DFT results

| Crystal | Space group | System | Functional | Result | lab value |
|---|---|---|---|---|---|
| rhombohedral IrNiSr$_3$O$_6$(10$\bar{1}$1) surface | R$\bar{3}$c, No. 167 | - | r2SCAN meta-GGA | surface energy σ 1.16 J/m2 | - |
| spinel zinc cobaltite(100) surface | - | no spin | r2SCAN+U | surface energy σ 2.04 J/m2 | - |
| cubic IrCr$_3$N | Pm$\bar{3}$m, No. 221 | - | r2SCAN meta-GGA | density 10.29 g/cm^3; E$_{hull}$ (compound itself excluded from the hull) 94 meV atom⁻¹; E$_{coh}$ 4.83 eV per atom; density of states at the Fermi energy 0.59 per eV per atom | - |
| tetragonal Al$_5$CoFe$_4$(110) surface | P4/mmm, No. 123 | - | r2SCAN meta-GGA | work function φ 4.59 eV | - |
| Pb4SnTe5 | R-3m | - | r2SCAN+rVV10 | static dielectric constant ε$_0$ 458.5 | Pb0.8Sn0.2Te (alloy, Fm-3m): static permittivity = 230 (film, 2e+17 carriers per cm³, 300 K, n-type, at 9 GHz, epitaxial layer, microwave transmission) |
| BeSO4·4H2O | I-4c2 | - | r2SCAN+rVV10 | computed band gap E$_g$ 6.07 eV | - |
| tetragonal Rh$_2$V$_3$ | I4/mmm, No. 139 | - | r2SCAN meta-GGA | computed band gap E$_g$ 0.00 eV | - |
| tetragonal Zr$_4$CN | I4$_1$md, No. 109 | - | r2SCAN meta-GGA | atomic volume 16.7 Å3/atom | - |